Computed values

the reaction W(C2H5)F* → W(C2H5)* + F* on W(110) | optB88-vdW//rev-vdW-DF2 (remark: this method puts whole depositions too far uphill) | ΔE of reaction with adsorbates at infinite separation 0.83 eV
surface reaction AlH(CH₃)₂Br* + TiBr₃* → Al(CH₃)₂Br* + TiHBr₃* on the Al-terminated γ-TiAl(110) surface | optB88-vdW//rev-vdW-DF2 (remark: this method puts whole depositions too far uphill; a bond is so stretched that an adsorbate may be little more than its pieces) | ΔE of reaction with adsorbates at infinite separation -0.48 eV
reaction Sc(cyclo[C(CH2)CHCHCHCH])(MeCp)2* → Sc(MeCp)2* + cyclo[C(CH2)CHCHCHCH]* on Al/Sc-terminated Al3Sc(111) | r2SCAN+rVV10//rev-vdW-DF2 (remark: this method puts whole depositions too far uphill; a bond is so stretched that an adsorbate may be little more than its pieces) | ΔE of reaction with adsorbates at infinite separation -0.43 eV
Br-transfer step from adsorbed Al(CH₃)Br to the Mo(110) surface, Al(CH₃)Br* → Al(CH₃)* + Br* | optB88-vdW//rev-vdW-DF2 (remark: this method puts whole depositions too far uphill; a bond is so stretched that an adsorbate may be little more than its pieces) | ΔE of reaction with adsorbates at infinite separation -0.31 eV
H-transfer step from adsorbed CH₃CCH to the Ru(101̄5) surface, CH₃CCH* → CH₃CC* + H* | rev-vdW-DF2 (remark: not checked against measurements) | ΔE of reaction with adsorbates at infinite separation -0.54 eV
bare silicon (001) wafer surface, 2×1 reconstructed, reaction SbH3(g) → SbH2* + H* (dissociative adsorption) at neighbouring atoms of two dimers in one row (bare Ge and bare Ge), 2.36 nm² cell | r2SCAN+rVV10 (remark: not checked against measurements) | E_rxn (product vs. separated reactants) -1.94 eV
the reaction (CH3)2NNH2* → CH3N(CH2)NH2* + H* on Mo/N-terminated β-Mo2N(001) | optB88-vdW//rev-vdW-DF2 (remark: not checked against measurements) | ΔE of reaction with adsorbates at infinite separation -0.43 eV
the reaction MoBr4* + SiCl3* → MoBr3* + SiBrCl3* on Si-terminated tetragonal MoSi2(112) | RPBE//rev-vdW-DF2 (remark: this method puts whole depositions too far uphill) | ΔE of reaction with adsorbates at infinite separation -0.75 eV
dissociation of adsorbed SiCH₃ into adsorbed CH₃ and an adsorbed Si atom on Si-terminated TaSi₂(101̄2) | RPBE//rev-vdW-DF2 (remark: not checked against measurements) | ΔE of reaction with adsorbates at infinite separation 0.36 eV
the reaction Ti(NH2)I4* → Ti(NH)I4* + H* on N/Ti-terminated TiN(100) | r2SCAN+rVV10//rev-vdW-DF2 (remark: this method puts whole depositions too far uphill) | ΔE of reaction with adsorbates at infinite separation 0.60 eV
dried a-SiO₂ with strained, exposed Si sites and 1.4 free OH/nm², reaction [C4H9S]* + Hf(NMe2)4 → NMe2* + [C4H9S]Hf(NMe2)3 (Hf(NMe2)4 = tetrakis(dimethylamido)hafnium) at a full inhibitor layer of butanethiol (bound by BuSH → C4H9S* + H*; 0.7 per nm²), 1.45 nm² cell | HSE06-D3(BJ)//r2SCAN+rVV10 (remark: not checked against measurements; one patch of a glass that a learned potential made; the separated products may be too high; the slab has a lower form) | overall reaction energy, separated reactants to separated products -0.21 eV
elementary step *PO → *O + *P on the Al/Co-terminated (110) surface of CoAl | optB88-vdW//rev-vdW-DF2 (remark: not checked against measurements) | ΔE of reaction with adsorbates at infinite separation -0.62 eV
H-transfer step from adsorbed CHCHCHCHCH to the Ir(111) surface, CHCHCHCHCH* → CHCHCHCHC* + H* | r2SCAN+rVV10//rev-vdW-DF2 (remark: not checked against measurements) | ΔE of reaction with adsorbates at infinite separation -0.40 eV
elementary step AlBrCl₂* + * → AlBrCl* + Cl* on Al₃Ti(110) with Al termination | r2SCAN+rVV10//rev-vdW-DF2 (remark: this method puts whole depositions too far uphill) | ΔE of reaction with adsorbates at infinite separation 0.20 eV
dissociation of adsorbed Nb(CH₃)₂ into adsorbed Nb(CH₃) and CH₃ on the Si-terminated NbSi₂(101̄2) surface | rev-vdW-DF2 (remark: this method puts whole depositions too far uphill; a bond is so stretched that an adsorbate may be little more than its pieces) | ΔE of reaction with adsorbates at infinite separation -0.41 eV
4H-SiC (112̄0) surface with the remaining sites H-covered, reaction CH3* + H* → CH4(g) (recombinative desorption) at two bonded surface atoms (Si-CH3 and C-H), 1.07 nm² cell | RPBE//r2SCAN+rVV10 (remark: not checked against measurements) | ΔE_rxn (separated products) 1.99 eV | ΔE_rxn (adsorbed products, before desorption) 2.12 eV | desorption energy of the volatile product -0.12 eV